Computed values

When the recoil ejection of HfBr from the surface of initially bare monoclinic HfO2(-111), then modified (O replaced by 2 Br: 3.1 per nm²) (kick along the outward normal to the group HfBr as a whole with ligands that it shared with its neighbours, which has 4 Hf-O, 1 Hf-Br and 1 Br-Hf bonds to the surface and whose Hf lies 2.50 Å below the highest atom, 1.31 nm² cell at 0 K, one trajectory after a recoil of 27.44 eV, the departing fragment being the kicked atoms with any ligands that hung on them, less any that have broken away) is calculated with r²SCAN molecular dynamics, the E⊥ of the departing fragment at 275.31 fs is 2.49 eV.
When the recoil ejection of TiF from the surface of fluorinated anatase TiO2(001), with 4.7 terminal F per nm² (15.42 eV recoil of TiF as a whole along the outward surface normal, 4 Ti-O bonds to the surface, Ti 1.45 Å below the highest atom, 1.28 nm² cell, 0 K, single trajectory, departing fragment = kicked atoms plus any ligands still attached, minus any atoms that broke away) is calculated with r²SCAN molecular dynamics, the E⊥ of the departing fragment at 8.05 fs is 13.94 eV, the E⊥ of the departing fragment at 16.15 fs is 11.33 eV, the E⊥ of the departing fragment at 26 fs is 7.99 eV, the E⊥ of the departing fragment at 37.24 fs is 4.85 eV, the E⊥ of the departing fragment at 53.52 fs is 2.69 eV and the E⊥ of the departing fragment at 74.21 fs is 1.70 eV.
When the recoil ejection of Cl from the surface of p(2×2)-reconstructed Si(100) slab (initially adsorbate-free, tilted dimers) with HCl added at an areal density of 6.8 nm⁻² (kick along the outward normal to the Cl atom, which has 1 Cl-Si bond to the surface and is outermost, 1.18 nm² cell at 0 K, one trajectory after a recoil of 4.811 eV, the departing fragment being the kicked atoms with any ligands that hung on them, less any that have broken away) is calculated with r²SCAN molecular dynamics, the E⊥ of the departing fragment at 10.19 fs is 4.25 eV, the E⊥ of the departing fragment at 22.07 fs is 3.05 eV, the E⊥ of the departing fragment at 35.23 fs is 1.83 eV, the E⊥ of the departing fragment at 57.23 fs is 0.43 eV, the E⊥ of the departing fragment at 116.63 fs is 0.13 eV and the E⊥ of the departing fragment at 233.23 fs is 0.07 eV.